Calculated properties

amorphous Ga-Zn mixed oxide with a molar Ga-to-Zn ratio of 1:5, Zn atom (bonded to 4 O; 3.39 Å from the defect) at an O vacancy (charge 0; the missing O was bonded to 1 Ga and 3 Zn; nearest metals Ga at 1.4 Å, Zn at 1.7 Å, Zn at 2.0 Å, Zn at 2.3 Å and Zn at 3.4 Å)
functional: r²SCAN
remark: not checked against measurements; a learned potential made the glass; with the core hole its sign may differ
initial-state Zn 1s core-level shift (CLS) from the mean Zn binding energy in the defect-free film: 0.03 eV
Zn 1s binding energy shift in the initial-state approximation, relative to the same atom without the defect: 0.42 eV

amorphous Ga-Zn mixed oxide with a molar Ga-to-Zn ratio of 2:1, Zn atom (bonded to 4 O; 3.93 Å from the defect) at an O vacancy (charge 0; the missing O was bonded to 2 Ga and 1 Zn; nearest metals Ga at 1.4 Å, Ga at 1.7 Å, Zn at 2.3 Å, Ga at 3.1 Å and Ga at 3.1 Å)
functional: r²SCAN
remark: not checked against measurements; a learned potential made the glass; with the core hole its sign may differ
initial-state Zn 1s core-level shift (CLS) from the mean Zn binding energy in the defect-free film: -0.58 eV
Zn 1s binding energy shift in the initial-state approximation, relative to the same atom without the defect: 0.01 eV